Formula & Symmetry & experiment & Method & Result \\
\hline
Lu$_{3}$Al$_{5}$O$_{12}$ (LuAG) & Ia-3d, no. 230 & density 6.67 g/cm³ (garnet) & r²SCAN & density 6.72 g/cm³; energy above competing phases -22 meV/atom; cohesive energy 6.81 eV/atom \\
BeAlB$_{4}$(010) & Cmcm, no. 63 & - & r2SCAN+rVV10 & work function 3.12 eV \\